First-principles data

Within PBEsol, a (0001) film of Fe2Co2Ge (film thickness ~12 Å, plane indexed on the ordered lattice, Ni replacing the outermost Fe atoms) is found to have a work function of 4.50 eV. Within SCAN+rVV10, substitutional P on the Se site (PSe) (site 4 of 4) in a sheet of ZrSn2S2Se4 (1 of 12 replaced) (remark: doubtful) is found to have a work function of 6.39 eV. The (10-10) surface of ZrNiAuAl in P-3m1 (14.7 Å film) was studied in HSE06, where its work function equals 3.74 eV. A (11-20) film of Mg3Pd (about 12 Å thick, with Cd for the outermost Mg) was studied in PBEsol, where its work function equals 4.21 eV. The (100) surface plane of BaScSi in P4/nmm (9.5-Å-thick slab) was studied in TM, where its work function equals 2.86 eV. Within PBEsol+SOC, the (110) surface plane of MnAuCuAl in F-43m (4.3-Å-thick slab) is found to have a work function of 4.63 eV. The (100) surface plane of FePd3Cu in Cmcm (5.8-Å-thick slab) was studied in HSE06, where its work function equals 4.62 eV. Within optB88-vdW, the (110) surface of LaAuCuGa2 in P4/nmm (8.7 Å film) is found to have a work function of 3.72 eV.